First-principles data

According to HSE06 on r2SCAN+rVV10 geometries, the tetragonal polymorph of ZrO2 (P42/nmc) with 12.5% of its cation sites taken by La and 12.5% by Ta (stress-free, one quasi-random Zr24La4Ta4O64 cell) (remark: not checked against measurements; the polar phase is strongly distorted) has a top of the occupied states relative to that of the polar Pca2_1 phase, anion-aligned of -0.05 eV and a lowest unoccupied level relative to that of the polar Pca21 phase, aligned at the anions of 0.06 eV.

At the HSE06 on r2SCAN+rVV10 geometries level, the antipolar Pbca phase of Hf0.5Zr0.5O2 with 3.12% Ti substitution on the cation sublattice (stress-free, one quasi-random Zr16Hf15TiO64 cell) (remark: not checked against measurements) shows a top of the occupied states relative to that of the polar Pca2_1 phase, anion-aligned of -0.12 eV and a lowest unoccupied level relative to that of the polar Pca21 phase, aligned at the anions of -0.05 eV.

At the HSE06 on r2SCAN+rVV10 geometries level, layer-ordered Zr-doped m-HfO2 (P21/c, 50% of cations, consecutive cation planes filled in turn normal to the polar phase's a direction) (stress-free, Hf16Zr16O64 cell) (remark: not checked against measurements) shows a top of the occupied states relative to that of the polar Pca2_1 phase, anion-aligned of 0.02 eV and a lowest unoccupied level relative to that of the polar Pca21 phase, aligned at the anions of -0.38 eV.

According to HSE06 on r2SCAN+rVV10 geometries, the tetragonal polymorph of HfO2 (P42/nmc) with 3.12% of its cation sites taken by In and 3.12% by Ta (stress-free, one quasi-random Hf30InTaO64 cell) (remark: not checked against measurements) has a top of the occupied states relative to that of the polar Pca2_1 phase, anion-aligned of -0.12 eV and a lowest unoccupied level relative to that of the polar Pca21 phase, aligned at the anions of 0.18 eV.

At the HSE06 on r2SCAN+rVV10 geometries level, orthorhombic antipolar ZrO2 (space group No. 61, Pbca) containing nickel on 3.12% of its cation sites and charge-balancing oxygen vacancies on 1.56% of its O sites (stress-free, one quasi-random Zr31NiO63 cell) (remark: not checked against measurements) shows a top of the occupied states relative to that of the polar Pca2_1 phase, anion-aligned of -0.18 eV and a lowest unoccupied level relative to that of the polar Pca21 phase, aligned at the anions of -0.05 eV.

According to HSE06 on r2SCAN+rVV10 geometries, tetragonal (P42/nmc) Hf0.5Zr0.5O2 with C on 6.25% of the cation sites (stress-free, one quasi-random Hf15Zr15C2O64 cell) (remark: not checked against measurements; the tetragonal cell is distorted, and is tetragonal only on average) has a top of the occupied states relative to that of the polar Pca2_1 phase, anion-aligned of -0.20 eV and a lowest unoccupied level relative to that of the polar Pca21 phase, aligned at the anions of 0.09 eV.

At the HSE06 on r2SCAN+rVV10 geometries level, the antipolar Pbca phase of ZrO2 with 12.5% Te substitution on the cation sublattice (stress-free, one quasi-random Zr28Te4O64 cell) (remark: not checked against measurements) shows a top of the occupied states relative to that of the polar Pca2_1 phase, anion-aligned of 0.05 eV and a lowest unoccupied level relative to that of the polar Pca21 phase, aligned at the anions of -0.16 eV.

According to HSE06 on r2SCAN+rVV10 geometries, monoclinic (P21/c) Hf0.5Zr0.5O2 where Gd and Ga occupy 6.25% and 6.25% of the cation sites and compensating vacancies occupy 3.12% of the O sites (stress-free, one quasi-random Hf14Zr14Gd2Ga2O62 cell) (remark: not checked against measurements; 4f levels left out) has a top of the occupied states relative to that of the polar Pca2_1 phase, anion-aligned of -0.04 eV and a lowest unoccupied level relative to that of the polar Pca21 phase, aligned at the anions of 0.14 eV.

According to HSE06 on r2SCAN+rVV10 geometries, Sc,Ta co-doped antipolar orthorhombic Pbca ZrO2 with 12.5% Sc and 12.5% Ta on the cation sites (stress-free, one quasi-random Zr24Sc4Ta4O64 cell) (remark: not checked against measurements) has a top of the occupied states relative to that of the polar Pca2_1 phase, anion-aligned of -0.09 eV and a lowest unoccupied level relative to that of the polar Pca21 phase, aligned at the anions of -0.15 eV.

At the HSE06 on r2SCAN+rVV10 geometries level, orthorhombic antipolar Hf0.5Zr0.5O2 (space group No. 61, Pbca) containing barium on 3.12% of its cation sites and charge-balancing oxygen vacancies on 1.56% of its O sites (stress-free, one quasi-random Zr16Hf15BaO63 cell) (remark: not checked against measurements) shows a top of the occupied states relative to that of the polar Pca2_1 phase, anion-aligned of -0.09 eV and a lowest unoccupied level relative to that of the polar Pca21 phase, aligned at the anions of 0.06 eV.

According to HSE06 on r2SCAN+rVV10 geometries, the tetragonal polymorph of Hf0.5Zr0.5O2 (P42/nmc) with 12.5% of its cation sites taken by La and 12.5% by Nb (stress-free, one quasi-random Hf12Zr12La4Nb4O64 cell) (remark: not checked against measurements) has a top of the occupied states relative to that of the polar Pca2_1 phase, anion-aligned of -0.08 eV and a lowest unoccupied level relative to that of the polar Pca21 phase, aligned at the anions of 0.17 eV.

According to HSE06 on r2SCAN+rVV10 geometries, orthorhombic antipolar HfO2 (space group No. 61, Pbca) containing calcium on 3.12% of its cation sites and charge-balancing oxygen vacancies on 1.56% of its O sites (stress-free, one quasi-random Hf31CaO63 cell) (remark: not checked against measurements) has a top of the occupied states relative to that of the polar Pca2_1 phase, anion-aligned of -0.09 eV and a lowest unoccupied level relative to that of the polar Pca21 phase, aligned at the anions of 0.15 eV.